Task: estimate the r2SCAN meta-GGA result for Co3Ni4Pt4 intermetallic in Immm.
Answer: minimum Co–Pt interatomic distance 2.54 Å, minimum Co–Ni interatomic distance 2.55 Å, nearest-neighbour spacing d(Ni–Ni) 2.55 Å and minimum Ni–Pt interatomic distance 2.55 Å

Q: What does r2SCAN+rVV10 give for HgNF in P21/c?
A: The volume is 19.8 Å³/atom.

Task: estimate the r2SCAN+rVV10 result for barium strontium copper telluride (BaSrCuTe3) in Cmcm.
Answer: R(450 nm) 23 %, R(550 nm) 17 %, R(633 nm) 12 % and R(650 nm) 11 %

Task: estimate the r2SCAN+U+rVV10 result for rubidium chromium tin chloride (RbCrSn2Cl8) in P-1.
Answer: electron density-of-states effective mass 10 m_0, N_C (300 K) 8.1e+20 per cm³, gap to the next-higher conduction band in the same spin channel 0.10 eV, hole effective mass m_h* 2.6 m_0, valence band DOS mass 4.4 m_0 and N_V (300 K) 2.3e+20 per cm³